the C54 TiSi2(001) / C11b WSi2(110) junction, listed from the bottom up, strained by up to 2.7%, close-packed rows parallel, with a the shortest axis and c the longest by r²SCAN (remark: an idealized interface) → areal net Bader charge density of the lower TiSi$_{2}$ slab 1.8 e/nm², net Bader charge per area σ$_{Bader}$ of the upper WSi$_{2}$ -1.8 e/nm²
C54 TiSi2(001) / 7 atomic planes of N-terminated rock-salt TiN(111) / bcc Mo(110) junction, listed from the bottom up, matched at 7:18:20 surface cells, strained by up to 3.1%, each crystal's close-packed rows turned from the last one's by 15° then 0°, with a the shortest axis and c the longest by r²SCAN (remark: an idealized interface; a lower structure may exist) → areal net Bader charge density of the lower TiSi$_{2}$ slab 13.2 e/nm², σ$_{Bader}$(TiN) -23.0 e/nm², net charge per unit area of the top Mo from Bader analysis 9.9 e/nm²